First-principles data

| Compound | System | Method | Remark | Result |
|---|---|---|---|---|
| gas-phase reaction e + IrClBr → IrCl + Br⁺ + 2e | - | PBE0-D3(BJ)//ωB97X-D3(BJ) | not checked against measurements; includes a large, rough spin-orbit shift | thermochemical threshold E_th(0 K) 15.27 eV |
| amorphous oxide of In and Zn in the atomic ratio 5:1 | O atom (neighbours In at 2.05 Å (which has 5 O), In at 2.06 Å (5 O), In at 2.14 Å (5 O)), defect-free quenched configuration #2 | r2SCAN ΔSCF | not checked against measurements; a learned potential made the glass | O 1s BE shift vs. mean O BE of the defect-free film -0.21 eV |
| HF on the bare copper (111) surface | non-dissociative adsorption, θ = 1.14 nm⁻² | r2SCAN+rVV10 | - | E_def(surface) 0.00 eV; adsorbate preparation energy 0.01 eV; interaction energy of the deformed adsorbate and surface -0.22 eV; ΔE_c,nl on adsorption (nonlocal dispersion term) -0.08 eV; change in zero-point vibrational energy on adsorption 0.02 eV; highest harmonic vibrational frequency of the adsorbate 3807 cm⁻¹ |
| bare Ru(0001) surface | reaction HfCp(NMe2)3 → C11H22HfN3* + H* (by C-H scission; HfCp(NMe2)3 = (cyclopentadienyl)tris(dimethylamido)hafnium) at a full inhibitor layer of acetic acid (bound by AcOH → C2H3O2* + ½ H2; 7.6 per nm²), less one molecule per cell,, cell footprint 1.57 nm², gas pressure set to 10 Pa | transition-state theory on optB88-vdW//r2SCAN+rVV10 | not checked against measurements; a product has no bond to the surface, and might desorb; with estimated vibrations | log k_b (base 10, backward reaction, s⁻¹) at 250 °C 8.5 |